With PBE, we obtain for vanadium replacing Si (site 3 of 3) in Sn<sub>2</sub>Si<sub>3</sub>CGe<sub>4</sub> (No. 44) (substituted fraction x = 1/9) a density of electronic states g(E) within roughly 0.4 eV on either side of the Fermi level of 0.231 states/eV per atom, a spin polarization near E<sub>F</sub> of 20.99 %, a net magnetic moment of the simulation cell (spin only) of 1.926 μB and a max. atomic spin moment m<sub>s</sub> of 1.582 μB.
With LDA, we obtain for Ge replacing Si (10-fold site) in NiTi<sub>3</sub>Si<sub>4</sub> (No. 6) (dopant: Ge, 25%) a density of electronic states g(E) within roughly 0.4 eV on either side of the Fermi level of 0.515 states/eV per atom.
Calculations on NbW<sub>3</sub>S<sub>7</sub>Se (No. 156) with rev-vdW-DF2 yield a density of electronic states g(E) within roughly 0.4 eV on either side of the Fermi level of 0.212 states/eV per atom.
Calculations on Al replacing Sn in ordered Sn<sub>0.5</sub>Ge<sub>0.5</sub> (No. 216) (dopant: Al, 25%) with SCAN yield a density of electronic states g(E) within roughly 0.4 eV on either side of the Fermi level of 0.286 states/eV per atom.
Calculations on VNbN<sub>2</sub> (No. 174) with LDA yield a density of electronic states g(E) within roughly 0.4 eV on either side of the Fermi level of 0.246 states/eV per atom.
Calculations on WHfO<sub>4</sub> (No. 7) with PBE yield a density of electronic states g(E) within roughly 0.4 eV on either side of the Fermi level of 0.339 states/eV per atom.
With PBEsol, we obtain for Sb substituting for Si in TiTaSi2 (Immm) (under +1% of biaxial strain in the (010) plane (on the ordered crystal's own axes), 1 in 16) a density of electronic states g(E) within roughly 0.4 eV on either side of the Fermi level of 0.524 states/eV per atom.
Calculations on a Br substitutional on S (next to 3 V) in VScS2Se2 (P3m1) (1/8 substitution) with PBE+D3(BJ) yield a density of electronic states g(E) within roughly 0.4 eV on either side of the Fermi level of 0.477 states/eV per atom, a spin polarization near E<sub>F</sub> of -16.93 %, a net magnetic moment of the simulation cell (spin only) of 2.911 μB and a max. atomic spin moment m<sub>s</sub> of 0.655 μB.
Calculations on Cl substituting for N in TiN (I4/mmm) (under -1% of biaxial strain in the (001) plane, 1 in 16) with LDA yield a density of electronic states g(E) within roughly 0.4 eV on either side of the Fermi level of 0.384 states/eV per atom.
Calculations on a neutral F interstitial in AgThPO (No. 129) (32-atom simulation cell) with PBEsol yield a density of electronic states g(E) within roughly 0.4 eV on either side of the Fermi level of 0.191 states/eV per atom.
With r²SCAN, we obtain for Cu<sub>8</sub>Ag<sub>4</sub>NiCo<sub>3</sub> (No. 156) a density of electronic states g(E) within roughly 0.4 eV on either side of the Fermi level of 0.470 states/eV per atom, a spin polarization near E<sub>F</sub> of -41.22 %, a max. atomic spin moment m<sub>s</sub> of 2.110 μB and a mixing energy relative to CoAgCu<sub>2</sub> and NiAgCu<sub>2</sub> in the P3m1 structure of 0.086 meV/atom.
With LDA, we obtain for Hf replacing Al in Al<sub>2</sub>PBi (No. 166) (12.5% Hf doping, -1.2% biaxial strain in the (0001) plane) a density of electronic states g(E) within roughly 0.4 eV on either side of the Fermi level of 0.467 states/eV per atom.